Computed values

| compound | space group | case | theory | remark | result |
|---|---|---|---|---|---|
| NiPt3Si4 | #6 | - | r2SCAN+rVV10 | - | DOS within ~0.4 eV of EF 0.248 states/eV per atom |
| ordered Pt2Ge0.25Si0.75 | #10 | - | PBE | - | DOS within ~0.4 eV of EF 0.270 states/eV per atom |
| C49 zirconium disilicide | - | neutral native zirconium interstitial (Zr_i), 30-atom cell | r2SCAN | - | DOS within ~0.4 eV of EF 0.361 states/eV per atom |
| osbornite (titanium(III) nitride) | - | titanium-site bismuth (Bi_Ti), 1 in 16 | TPSS | - | DOS within ~0.4 eV of EF 0.375 states/eV per atom |
| GaB2As3 | #156 | neutral fluorine interstitial (F_i), 36-atom cell | PBEsol | - | DOS within ~0.4 eV of EF 0.063 states/eV per atom |
| ReMo2WS8 | #25 | - | LDA | - | DOS within ~0.4 eV of EF 0.229 states/eV per atom |
| Si3CGe2 | #8 | germanium-site arsenic (As_Ge) (site 4 of 4), 12.5% As | r2SCAN | - | DOS within ~0.4 eV of EF 0.116 states/eV per atom |
| fcc metallic silver | - | palladium at a substitutional site (Pd_Ag), 3.7% Pd | optB88-vdW | doubtful | DOS within ~0.4 eV of EF 0.328 states/eV per atom |
| NiPtGe2 | #31 | (100) slab, 5.3 Å film | PBEsol | - | DOS within ~0.4 eV of EF 0.504 states/eV per atom |
| SnCuAg | #139 | - | PBE+D3 | - | DOS within ~0.4 eV of EF 0.329 states/eV per atom |
| NbTaHf2C4 | #10 | - | rev-vdW-DF2 | - | DOS within ~0.4 eV of EF 0.288 states/eV per atom |
| Mo2W | #12 | molybdenum-site manganese (Mn_Mo) (next to 4 Mo and 4 W), 1 in 24 | r2SCAN | - | DOS within ~0.4 eV of EF 0.541 states/eV per atom; spin polarization P close to the Fermi level 5.52 %; total spin moment per cell 2.913 μB; largest on-site spin moment 3.118 μB |
| NiPd2Co | #65 | - | rVV10 | - | DOS within ~0.4 eV of EF 1.308 states/eV per atom; spin polarization P close to the Fermi level -65.32 %; largest on-site spin moment 1.917 μB |
| PtSTe | #156 | tellurium-site bismuth (Bi_Te), 1 in 9 | SCAN | - | DOS within ~0.4 eV of EF 0.206 states/eV per atom |
| PdTeSe | P3m1 | P substituting for Se, 25% P | r2SCAN | - | DOS within ~0.4 eV of EF 0.364 states/eV per atom |
| W2Mo4C3Si3 | #150 | - | PBE | - | DOS within ~0.4 eV of EF 0.448 states/eV per atom |
| Fe4CoNi3Al8 | Pm-3m | - | PBE | - | DOS within ~0.4 eV of EF 0.491 states/eV per atom; arithmetic mean of the Voigt and Reuss shear moduli 109.7 GPa; modulus of elasticity (Hill average) 269.2 GPa; mixing enthalpy with respect to Fm-3m FeNiAl2 and Fm-3m FeCoAl2 -13.72 meV atom⁻¹; ν_VRH 0.227; aggregate compressional wave velocity VP 7.240 km/s |
| Pd6Ge2Si | #143 | germanium-site aluminum (Al_Ge) (9-fold site), 1 in 6 | r2SCAN | - | DOS within ~0.4 eV of EF 0.253 states/eV per atom |
| elemental iron | #225 | - | rev-vdW-DF2 | doubtful | DOS within ~0.4 eV of EF 1.661 states/eV per atom |
| SrCaIr3O8 | R3m | Cl substituting for O (site 3 of 4), 1 in 16 | PBEsol | - | DOS within ~0.4 eV of EF 0.444 states/eV per atom |
| ordered Si2.5Ge0.5C2 | #8 | - | PBE | - | DOS within ~0.4 eV of EF 0.087 states/eV per atom |
| TlBPAs | #160 | - | r2SCAN | - | DOS within ~0.4 eV of EF 0.108 states/eV per atom |
| MgCu4Sn | F-43m | Pd substituting for Cu, 1 in 16 | PBE | - | DOS within ~0.4 eV of EF 0.253 states/eV per atom |
| NbHf2Sc | #25 | - | rSCAN | - | DOS within ~0.4 eV of EF 0.895 states/eV per atom |
| CrNaN2 | #122 | - | r2SCAN | - | DOS within ~0.4 eV of EF 0.256 states/eV per atom; spin polarization P close to the Fermi level 96.74 %; largest on-site spin moment 1.313 μB |
| Mo3W2Si3 | #72 | - | r2SCAN | - | DOS within ~0.4 eV of EF 0.552 states/eV per atom |
| B1 zirconium(III) nitride | - | nitrogen-site phosphorus (P_N), 1 in 16 | PBEsol | - | DOS within ~0.4 eV of EF 0.318 states/eV per atom |
| hcp indium metal | - | cadmium at a substitutional site (Cd_In), 6.25% Cd | PBEsol | - | DOS within ~0.4 eV of EF 0.428 states/eV per atom |
| Nb3TaAsP3 | #8 | phosphorus-site oxygen (O_P) (site 3 of 3), 1 in 9 | PBE | - | DOS within ~0.4 eV of EF 0.267 states/eV per atom |
| CuAuSb2 | #164 | - | PBEsol | doubtful: the k-mesh, or the interpolation on it, may be too coarse | DOS within ~0.4 eV of EF 0.398 states/eV per atom |
| WHfO4 | #65 | tungsten-site indium (In_W), 1 in 4 | r2SCAN | - | DOS within ~0.4 eV of EF 0.459 states/eV per atom |
| C16 NiZr2 | - | nickel-site platinum (Pt_Ni), 25% Pt | r2SCAN+rVV10 | - | DOS within ~0.4 eV of EF 1.052 states/eV per atom |